compound & space group & system & method & result \\
\hline
KHTeOF$_{4}$ (11-1) & P2$_{1}$, No. 4 & - & r²SCAN+rVV10 & γ$_{surf}$ 0.24 J/m² \\
SnNi$_{3}$ (10-10) & P6$_{3}$/mmc, No. 194 & no spin & DFT (r2SCAN) & work function 4.49 eV \\